{"formula": "Co–Tc pair (neutral atoms, isolated)", "case": "state: lowest found, energy reference: free atoms", "xc": "scalar-relativistic PBE0", "remark": "not checked against measurements", "interaction energy (1.2 Å apart) [eV]": 34.88, "interaction energy (1.3 Å apart) [eV]": 19.70, "interaction energy (1.4 Å apart) [eV]": 10.95, "interaction energy (1.5 Å apart) [eV]": 6.080, "interaction energy (1.6 Å apart) [eV]": 3.058, "interaction energy (1.8 Å apart) [eV]": 0.098}
{"formula": "Ca–Bi pair (neutral atoms, isolated)", "case": "state: lowest found, energy reference: free atoms", "xc": "scalar-relativistic PBE0", "remark": "not checked against measurements", "interaction energy (0.3 Å apart) [eV]": 9452.9, "interaction energy (0.35 Å apart) [eV]": 6364.6, "interaction energy (0.4 Å apart) [eV]": 4393.8, "interaction energy (0.45 Å apart) [eV]": 3120.1, "interaction energy (0.5 Å apart) [eV]": 2284.1, "interaction energy (0.6 Å apart) [eV]": 1301.4}
{"formula": "an isolated pair of neutral Mg and Pd atoms", "case": "lowest electronic state found, relative to the separate atoms", "xc": "scalar-relativistic MP2", "remark": "not checked against measurements", "interaction energy (0.2 Å apart) [eV]": 10069.0, "interaction energy (0.25 Å apart) [eV]": 6176.5, "interaction energy (0.3 Å apart) [eV]": 4048.4, "interaction energy (0.35 Å apart) [eV]": 2811.3, "interaction energy (0.4 Å apart) [eV]": 2020.7, "interaction energy (0.45 Å apart) [eV]": 1457.4}
{"formula": "In–Os pair (neutral atoms, isolated)", "case": "state: lowest found, energy reference: free atoms", "xc": "scalar-relativistic PBE0", "remark": "not checked against measurements", "interaction energy (0.4 Å apart) [eV]": 8206.2, "interaction energy (0.45 Å apart) [eV]": 5679.0, "interaction energy (0.5 Å apart) [eV]": 4053.3, "interaction energy (0.6 Å apart) [eV]": 2216.6, "interaction energy (0.7 Å apart) [eV]": 1269.5, "interaction energy (0.8 Å apart) [eV]": 743.7}
{"formula": "S–Zr pair (neutral atoms, isolated)", "case": "state: lowest found, energy reference: free atoms", "xc": "scalar-relativistic MP2", "remark": "not checked against measurements", "interaction energy (0.5 Å apart) [eV]": 1213.9, "interaction energy (0.6 Å apart) [eV]": 691.6, "interaction energy (0.7 Å apart) [eV]": 429.1, "interaction energy (0.8 Å apart) [eV]": 278.2, "interaction energy (0.9 Å apart) [eV]": 181.2, "interaction energy (1 Å apart) [eV]": 117.0}
{"formula": "As–Ru pair (neutral atoms, isolated)", "case": "state: lowest found, energy reference: free atoms", "xc": "scalar-relativistic MP2", "remark": "not checked against measurements", "interaction energy (1 Å apart) [eV]": 161.8, "interaction energy (1.1 Å apart) [eV]": 100.1, "interaction energy (1.2 Å apart) [eV]": 60.92, "interaction energy (1.3 Å apart) [eV]": 36.23, "interaction energy (1.4 Å apart) [eV]": 20.62, "interaction energy (1.6 Å apart) [eV]": 4.701}
{"formula": "an isolated pair of neutral I and Re atoms", "case": "lowest electronic state found, relative to the separate atoms", "xc": "scalar-relativistic ωB97M-V", "remark": "not checked against measurements", "interaction energy (0.4 Å apart) [eV]": 8527.5, "interaction energy (0.45 Å apart) [eV]": 5912.3, "interaction energy (0.5 Å apart) [eV]": 4239.6, "interaction energy (0.6 Å apart) [eV]": 2340.1, "interaction energy (0.7 Å apart) [eV]": 1347.1, "interaction energy (0.8 Å apart) [eV]": 800.2}
{"formula": "an isolated pair of neutral Mg and V atoms", "case": "lowest electronic state found, relative to the separate atoms", "xc": "scalar-relativistic MP2", "remark": "not checked against measurements", "interaction energy (0.15 Å apart) [eV]": 9674.9, "interaction energy (0.2 Å apart) [eV]": 5524.0, "interaction energy (0.25 Å apart) [eV]": 3470.8, "interaction energy (0.3 Å apart) [eV]": 2359.3, "interaction energy (0.35 Å apart) [eV]": 1656.5, "interaction energy (0.4 Å apart) [eV]": 1153.1}